* hexagonal CaMn<sub>2</sub>Al<sub>9</sub> (space group P6/mmm): r²SCAN log moment slope with log volume 1.49, hydrostatic bulk modulus 74.8 GPa
* tetragonal YTaGe (space group I4/mmm): r²SCAN mean Bader charge (Y) 1.52 e, mean Bader charge (Ta) 0.35 e, mean Bader charge (Ge) -1.87 e
* hexagonal NdMgPt (space group P-62m): r²SCAN reflectance (450 nm) 49 %, reflectance (550 nm) 61 %, reflectance (633 nm) 58 %, reflectance (650 nm) 57 %
* monoclinic KBeInCl<sub>4</sub> (space group P2<sub>1</sub>/m): r2SCAN+rVV10 energy of formation -1.72 eV per atom
* orthorhombic TiWSi (space group Pnma): r²SCAN nearest neighbours (W–Si) 2.48 Å, nearest neighbours (Ti–Si) 2.60 Å
* tetragonal Zr<sub>2</sub>CrRh (space group P4/mmm): r²SCAN mean Bader basin volume (Zr) 14.8 Å³, mean Bader basin volume (Cr) 18.4 Å³, mean Bader basin volume (Rh) 22.0 Å³
* tetragonal CoPtTeO<sub>6</sub> (space group P4<sub>2</sub>nm): r2SCAN+U sizes of spin moments (with spin-orbit coupling, Co) 2.56 μB
* tetragonal ordered MnGa<sub>0.5</sub>Al<sub>0.5</sub> (space group P4/mmm): r²SCAN unscreened plasma energy of free electrons 3.75 eV, least unscreened plasma energy over polarisations 3.02 eV, lowest plasmon 16.76 eV, sunlight absorbed by an opaque piece 45 %, daylight through a 10 nm film 28 %, width of hyperbolic range 0.00 eV
* Pd5Au2Ga (space group I4/mmm): r²SCAN volume 15.4 Å³ per atom
* cubic SrSn<sub>2</sub> (space group Fd-3m): r²SCAN energy of formation -0.46 eV per atom
* tetragonal HfFeCoSi<sub>2</sub> (space group I-4m2): r²SCAN volume 13.2 Å³ per atom
* MnNiCu14 (space group Amm2): r²SCAN states at the Fermi level per eV per atom of its element (Mn 3d) 0.25, states at the Fermi level per eV per atom of its element (Ni 3d) 0.47, states at the Fermi level per eV per atom of its element (Cu 3d) 0.090
* monoclinic Ca<sub>3</sub>NiZn<sub>3</sub> (space group C2/m): r²SCAN resistivity times mean free path along worst axis 30.0 ×10⁻¹⁶ Ω m²
* rhombohedral V<sub>6</sub>C<sub>3</sub>N (space group R3): r²SCAN mean Bader charge (V) 1.22 e, mean Bader charge (C) -1.87 e, mean Bader charge (N) -1.75 e
* cubic Rb<sub>2</sub>TiF<sub>6</sub>: r²SCAN electron density of states mass 36 m_e, effective density of conduction states at 300 K 5.4e+21 per cm³, distance to the next conduction band 0.00 eV, hole mass 12 m_e, hole density of states mass 28 m_e, effective density of valence states at 300 K 3.7e+21 per cm³
* C19H12BrN (space group P-1): r2SCAN+rVV10 mean Bader basin volume (C) 10.4 Å³, mean Bader basin volume (H) 6.6 Å³, mean Bader basin volume (N) 15.1 Å³, mean Bader basin volume (Br) 33.9 Å³
* monoclinic Cs<sub>6</sub>HI<sub>3</sub>Cl<sub>2</sub> (space group C2/m): HSE06 computed least direct gap 4.40 eV, computed band gap with spin-orbit coupling 4.29 eV, computed least direct gap with spin-orbit coupling 4.40 eV
* monoclinic PtTeSe<sub>4</sub> (space group C2/m): r2SCAN+rVV10 elastic constant (C44) 22.1 GPa, elastic constant (C55) 10.8 GPa, elastic constant (C66) 9.0 GPa, elastic constant (C15) -1.5 GPa, elastic constant (C25) -1.3 GPa, elastic constant (C35) -5.2 GPa
* Zr2Pd2AlSb (space group I-42d): r²SCAN bulk modulus 128 GPa
* hexagonal Zr<sub>2</sub>AsN (space group P6<sub>3</sub>/mmc): r²SCAN quadrupole coupling size (As) 11.5 MHz, highest NQR line (As) 5.77 MHz, field gradient Vzz (N) -0.21 ×10²¹ V/m², field gradient's asymmetry (N) 0.00, quadrupole coupling size (N) 0.103 MHz, highest NQR line (N) 0.077 MHz
* trigonal Cs<sub>3</sub>BaCd<sub>2</sub>Cl<sub>9</sub> (space group P-3m1): r2SCAN+rVV10 electron density of states mass 0.42 m_e, effective density of conduction states at 300 K 6.8e+18 per cm³, distance to the next conduction band 2.03 eV, hole mass 1.1 m_e, hole density of states mass 6.1 m_e, effective density of valence states at 300 K 3.7e+20 per cm³
* tetragonal Sr<sub>3</sub>P<sub>2</sub> (space group I-42d): r2SCAN+rVV10 shifted to the HSE06 gap refractive index at 589 nm (across c) 2.97, refractive index at 589 nm (along c) 2.87
* monoclinic Y<sub>2</sub>C<sub>2</sub>Se (space group C2/c): r²SCAN interband ε2 (0.5 eV) 60, interband ε2 (0.75 eV) 32, interband ε2 (1 eV) 16, interband ε2 (1.25 eV) 8.8, interband ε2 (1.5 eV) 7.9, interband ε2 (2 eV) 3.8
* In4Sb3Se (space group I-42m): r2SCAN+rVV10 energy of formation -0.21 eV per atom
* hexagonal Ga<sub>2</sub>Se<sub>3</sub> (space group P6<sub>1</sub>22): HSE06 computed least direct gap 2.13 eV, computed band gap with spin-orbit coupling 2.10 eV [experiment: Ga2Se3 (phase not stated): band gap 2.0 eV; Ga2Se3 (α, sphalerite, F-43m): smallest direct gap 2.1 eV]
* triclinic C<sub>17</sub>H<sub>13</sub>FN<sub>2</sub>OS (space group P-1): HSE06 computed least direct gap 2.62 eV, computed band gap with spin-orbit coupling 2.52 eV
* TlMg4Mn6O15 (space group R32): r2SCAN+U shifted to the HSE06 gap refractive index at 589 nm (across c) 2.79, refractive index at 589 nm (along c) 2.94
* rhombohedral Rb<sub>2</sub>Cd(CO<sub>3</sub>)<sub>2</sub> (space group R-3m): r²SCAN field gradient Vzz (C) 2.95 ×10²¹ V/m², field gradient's asymmetry (C) 0.00, field gradient Vzz (O) -13.7 ×10²¹ V/m², field gradient's asymmetry (O) 0.92, quadrupole coupling size (O) 8.51 MHz, highest NQR line (O) 2.28 MHz
* BaSrBr4 (space group R-3m): HSE06 computed least direct gap 5.70 eV, computed band gap with spin-orbit coupling 5.53 eV
* trigonal YMgNi<sub>2</sub>Ge<sub>2</sub> (space group P-3m1): r²SCAN electrons per atom (filled shells, Y 4d) 2.1, band centre from the Fermi level (filled shells, Y 4d) -2.47 eV, electrons per atom (filled shells, Ni 3d) 8.9, band centre from the Fermi level (filled shells, Ni 3d) -1.93 eV, electrons per atom (filled shells, Ge 4s) 1.5, band centre from the Fermi level (filled shells, Ge 4s) -9.17 eV
* triclinic C<sub>19</sub>H<sub>21</sub>NO<sub>3</sub> (space group P1): r2SCAN+rVV10 electrons per atom (filled shells, C 2p) 2.8, band centre from the valence band top (filled shells, C 2p) -4.68 eV, electrons per atom (filled shells, H 1s) 0.7, band centre from the valence band top (filled shells, H 1s) -5.34 eV, electrons per atom (filled shells, O 2p) 4.5, band centre from the valence band top (filled shells, O 2p) -3.70 eV
* tetragonal BaCaLa (space group P4/nmm): r²SCAN energy of formation 0.03 eV per atom